DFT results

Within RPBE//rev-vdW-DF2, the reaction Cu(hfac)2* → Cu(hfac)* + hfac* on Al-terminated θ-CuAl2(001) precovered with 1.1 hfac per nm² (1.83 nm² cell, hfac: hexafluoroacetylacetonate) (remark: the layer rearranges into a higher form than its reference, and a lower one may exist; only an estimate, as no saddle converged) is found to have a transition-state energy relative to the gas-phase reactant of -1.56 eV and a TS energy shift, covered minus clean surface, gas-referenced of 1.43 eV.
ZrSi2-type Ge2Lu was studied in r²SCAN + spin-orbit coupling + Boltzmann transport (remark: the same calculation in r2SCAN missed its lab check), where its λa at 295 K, electron mean free path from (ρλ)_a/ρph,a equals 5.43 nm, its phonon-limited electron mean free path at 295 K along the b axis, calculated as ρλ divided by the phonon-limited resistivity equals 4.91 nm, its c-axis electron mean free path at 295 K, ρλ/ρph equals 5.70 nm, its current-weighted electron mean free path along the a axis at 295 K equals 5.80 nm, its λe along b (current-weighted, T = 295 K) equals 5.33 nm and its current-weighted average electronic mean free path in the c direction at 295 K equals 6.02 nm.
Within harmonic transition-state theory on rev-vdW-DF2, splitting of chemisorbed SiFN(CH3)2 into adsorbed SiN(CH3)2 and a fluorine adatom on Si-terminated MoSi2(112) with the tetragonal structure (remark: this method missed its lab check on barriers) is found to have a log₁₀(k_−1/s⁻¹), reverse step, per site with θ = 1 for each reacting adsorbate, T = 300 °C of 4.6.
A Cl atom (bonded to Si of the surface; one of 3 alike) of reacted AlCl3 (split into Al (on N) and 3 × Cl (on Si)) on bare β-Si3N4(0001) (coverage 0.67 per nm²) was studied in r²SCAN on r²SCAN+rVV10 geometries (remark: the surface is metastable, as it has a lower form; other products may be lower), where its initial-state Bader charge of Cl (no core hole) equals -0.76 e, its QTAIM charge of Cl in the presence of the core hole, including the hole's charge equals 0.00 e and its number of electrons gained by the adsorbate on core-hole formation from Bader analysis, which overestimates the charge transfer equals 0.24.